Simulation summary

Calculations on InSCl (space group R3m) with rev-vdW-DF2 yield a modulus of rigidity (Hill average) of 9.84 GPa, a polycrystalline Young's modulus (Hill) of 25.99 GPa, an elastic modulus C11 of 61.35 GPa, an elastic modulus C12 of 19.74 GPa and an elastic modulus C13 of 10.95 GPa.